Task: estimate the B3LYP-D4/C-PCM result for the second transition state in the aqueous cleavage of the B-N bond of B(NH2)2-NHB(NH2)2 (a cluster model of boron nitride) by HF2⁻ (3 further explicit waters, etchant at 1 mol/L, associative path; at this point: H transfer).
Answer: d(B–N) for the bond to the leaving group 1.556 Å and imaginary frequency magnitude 486 cm⁻¹

Task: estimate the ωB97X-D3(BJ) result for an intermediate of the gas-phase ligand exchange Co(Me-amd)2 + BH3 → CoH(Me-amd) + BH2N(C(CH3)(NCH3))(CH3) (quartet, with both the old and the new bonds; Me-amd: N,N'-dimethylacetamidinate).
Answer: boron–nitrogen distance for the bond that the reaction forms 1.54 Å and Mayer bond order (MBO) of the B–N bond created during the reaction 0.87

Task: estimate the B3LYP-D4/C-PCM result for the fourth transition state in the aqueous cleavage of the B-N bond of B(NH2)2-NHB(NH2)2 (a cluster model of boron nitride) by water (helped by H3PO4) (3 further explicit waters, etchant at 1 mol/L, associative path; at this point: 3 H transfers).
Answer: d(B–N) for the bond to the leaving group 1.602 Å and imaginary frequency magnitude 399 cm⁻¹